## fluorinated monoclinic ZrO2(001) surface bearing 7.5 bridging F/nm², after 5.6 O/nm² were each substituted by 2 F, periodic surface cell, 1.07 nm² in area
RPBE//r2SCAN+rVV10 results
vacuum level shift relative to the unmodified surface, referenced to the electrostatic potential deep in the slab: 1.16 eV

## α-quartz silica, Au_Si center, lowest-energy configuration for each charge state
HSE results
remark: the supercell may bias an open shell's anisotropy; depends on the cell's size; not checked against measurements
slope of the defect formation energy versus biaxial strain in the (001) plane (tensile positive) for charge state 0: -62 meV/%
strain derivative of the defect formation energy for uniaxial stress along [100] (tensile strain positive), charge state 0, minimum over defect orientations: -62 meV/%
dE_f/dε for uniaxial stress ∥ [100] (ε > 0 in tension, q = 0, max. over orientations): 30 meV/%

## regular Al–O bond near the SiO2/Al0.25Ga0.75N interface on the polar faces, 0.1 Å into the amorphous SiO2 from interface 1, the metal face, (0001), of Al0.25Ga0.75N against SiO2, total charge 0, reaction: Al-O + H2 → Al-H + H-O
RPBE + transition-state theory with a kT/h prefactor results
remark: one path at one site in one model; the reactants have a lower arrangement; not checked against measurements
log10 of the ZPE-corrected forward rate constant in s⁻¹ at 125 °C: 6.1
log10 of the ZPE-corrected forward rate constant in s⁻¹ at 400 °C: 9.1

## In-substituted polar orthorhombic ZrO2 with In on 6.25% of cation sites and 1.56% of the O sites vacant to compensate it, film orientation (001), biaxial strain 0%, one Zr30In2O63 SQS, switching path: uniform, via Pbcm, oxygen through the cation planes
GGA-PBEsol results
remark: not checked against measurements
ferroelectric switching energy barrier: 148.9 meV per formula unit
relative energy of the reversed state (initial state = 0, dopants not redistributed): 10.8 meV per formula unit
spontaneous polarisation along c, taken as half the switched charge: 66.9 μC/cm2

## gas-phase reaction PtF6 + H2O2 → Pt(OOH)F5 + HF
ωB97X-D3(BJ) results
H-F distance (new bond, second product): 0.93 Å
Mayer bond order (MBO) of the newly formed H–F bond in the second product: 0.97

## monoclinic gallium oxide, C_O–Ti_Ga complex, charge 0, spin 1/2, on the Ga site with 6 O at a mean 2.00 Å and the O site with 3 Ga at a mean 1.87 Å, about Cs symmetry, nucleus: O with 3 Ga at 1.84 to 1.96 Å, 3.02 Å from the atom with the most spin
r2SCAN on HSE06 geometries results
remark: this charge is never the stable one
¹⁷O quadrupolar coupling constant CQ: 6.33 MHz
N↑ − N↓ in the atom's Voronoi cell: 0.029 electrons

## a single Y adatom on Rh(100)
r2SCAN+rVV10 results
remark: this method missed its lab check on metal adatoms; the program warned about an electronic state
adsorption energy relative to the free atom (negative = bound): -7.079 eV

## galena (lead sulfide), Cl_S center
HSE06 + a hydrogenic model with r2SCAN's band mass results
remark: spin-orbit coupling matters here, and is left out; this method missed its lab check
transition level ε(+/0) measured from the VBM: 0.80 eV
transition level ε(+/0) measured down from the CBM: 0.00 eV

## elementary step CH2CH* → CH2* + CH* on HfN(100) with mixed Hf/N termination
harmonic transition-state theory on RPBE//rev-vdW-DF2 results
log10 of the forward rate coefficient in s⁻¹ at 200 °C: -8.6
log10 of the forward rate coefficient in s⁻¹ at 300 °C: -4.8
log10 of the forward rate coefficient in s⁻¹ at 400 °C: -2.2
log10 of the reverse reaction rate per site in s⁻¹ at unit coverages and 300 °C: 6.3

## TiC (space group Fm-3m), I trapped at a vacancy of Ti, I next to 6 C, including the vacancy's formation, I taken from HI with release of H2, removed Ti referred to the pure element
r2SCAN+rVV10 on rescaled r2SCAN geometries results
remark: not checked against measurements
solution energy E_sol excluding zero-point energy: 10.15 eV
solution energy with zero-point vibrational energy (ZPVE) evaluated at the r2SCAN level: 10.17 eV

## (100) surface of β-ZrF4 with one ZrF4 unit added, reaction Zr(tfac)3* + F* → ZrF(tfac)3(g) (tfac = trifluoroacetylacetonate) at the added Zr atom (originally bonded to 6 F), periodic surface cell, 1.54 nm² in area
ωB97M-V//r2SCAN+rVV10 results
remark: not checked against measurements; crowded by its periodic images
desorption energy of the volatile etch product: 3.07 eV

## elementary step HCOOH(ad) → HCOO(ad) + H(ad) on acac-modified Mo(110) (ligand density 2.3 nm⁻²), 1.75 nm² cell, acac: acetylacetonate
RPBE//rev-vdW-DF2 results
remark: the layer has a lower arrangement that the search missed; the clean surface's cell may differ in width
transition-state destabilisation relative to the clean surface, both energies referenced to the gas (positive = less stable): 0.68 eV

## bare anatase TiO2(101), C atom (bonded to 3 H and C; one of 4 alike) of intact adsorbed SiH3(NiPr2), coverage 0.86 per nm²
r2SCAN on r2SCAN+rVV10 geometries results
ground-state Bader charge of C: 0.03 e
net Bader charge of the core-ionized carbon atom, core-hole charge included: -1.09 e
adsorbate's uptake of Bader electrons in response to core ionisation (overstates the charge transfer): 0.07
initial-state ΔBE(C 1s) range across like atoms (max − min): 0.32 eV

## hydroxylated monoclinic HfO2(-111), with 2.3 terminal OH and 2.3 bridging OH per nm², reaction O-SiH3* + H2O → O-SiH2(OH)* + H2 (co-reactant's ligand exchange; following O-H* + SiH3(NiPr2) → O-SiH3* + HNiPr2; the grafted Si is bonded to two O of the surface), 1.31 nm² cell
transition-state theory on rev-vdW-DF2//r2SCAN+rVV10 results
remark: r2SCAN+rVV10 missed its lab check on barriers; a higher saddle may lie on the way; the barrier may be largely the molecule's release from another site
log10 of the reaction rate per free site (s⁻¹) from the gas phase at 1 Torr and 300 °C: 4.4
log10 of the reaction rate per free site (s⁻¹) from the gas phase at 1 Torr and 400 °C: 4.1
log10 surface reaction rate constant (s⁻¹, from the adsorbed state, 100 °C): 0.9
log10 surface reaction rate constant (s⁻¹, from the adsorbed state, 200 °C): 3.5
log10 surface reaction rate constant (s⁻¹, from the adsorbed state, 300 °C): 5.3
log10 surface reaction rate constant (s⁻¹, from the adsorbed state, 400 °C): 6.5

## Lu-substituted polar orthorhombic Hf0.5Zr0.5O2 with Lu on 6.25% of cation sites and 1.56% of the O sites vacant to compensate it, film orientation (001), biaxial strain -2%, one Hf15Zr15Lu2O63 SQS, switching path: uniform, via Pbcm, oxygen through the cation planes
r²SCAN results
remark: not checked against measurements
ferroelectric switching energy barrier: 145.8 meV per formula unit
relative energy of the reversed state (initial state = 0, dopants not redistributed): 2.5 meV per formula unit
spontaneous polarisation along c, taken as half the switched charge: 66.5 μC/cm2

## flat-held layered hexagonal Al0.67Sc0.33N containing P substituents on 2.08% of anion sites, zero external stress, random alloy modelled by one Al32Sc16PN47 SQS
HSE06 on r2SCAN+rVV10 geometries results
remark: this method missed its lab check
computed band gap (counting any defect levels): 2.38 eV